First-principles data

We ran r²SCAN on r²SCAN+rVV10 geometries on a surface Si atom (bonded to H and 3 Si; 0.9 Å below the adsorbate-free surface's top heavy atom) beside intact adsorbed RuO4 on Si(111), with one H on each top Si atom (coverage 0.87 per nm²) (remark: at best metastable, as a reacted form is lower; a bond of the surface opens) and found that its Bader charge of Si (ground state) is 0.37 e and its Bader charge of Si (with the core hole, counting its charge) is -0.84 e.
When a surface Si atom (bonded to 4 O, and to N of the adsorbate; 1.5 Å below the adsorbate-free surface's top heavy atom) beside intact adsorbed HNMe2 on dried amorphous SiO2, with strained, exposed Si and 1.4 free OH per nm² (coverage 0.69 per nm²) is calculated with r²SCAN on r²SCAN+rVV10 geometries (remark: one small patch, and a learned potential made the glass; the surface is metastable, as it has a lower form), the Bader charge of Si (ground state) is 3.21 e and the Bader charge of Si (with the core hole, counting its charge) is 3.27 e.